Calculated properties

- 4H-CSi, iron incorporated on the silicon sublattice ($\mathrm{Fe_{Si}}$), ground-state configuration in each charge state: DFT-HSE06 (remark: the spin is unsure; not checked against measurements) P$_{min}$ (q = +1, E$_{F}$ at VBM), lowest principal value of the elastic dipole tensor P$_{ij}$ (P > 0 for expansion) 1.7 eV, intermediate principal value of the elastic dipole tensor (positive = expansive) for charge state +1, Fermi level at the VBM 1.7 eV, largest principal value of the elastic dipole tensor in charge state +1 with the Fermi level at the VBM (positive for lattice expansion) 5.9 eV
- monoclinic HfO$_{2}$ (P2$_{1}$/c, No. 14), fluorine incorporated on the oxygen sublattice ($\mathrm{F_{O}}$), ground-state configuration in each charge state: DFT-HSE06 (remark: the supercell may bias an open shell's anisotropy; not checked against measurements) lowest principal value of the force dipole tensor at defect charge q = 0 (positive when it dilates the crystal) 0.0 eV, middle principal value of the elastic dipole tensor P$_{ij}$ at q = 0 (positive = expands the crystal) 1.5 eV, largest principal value of the elastic dipole tensor in charge state 0 (positive for lattice expansion) 5.0 eV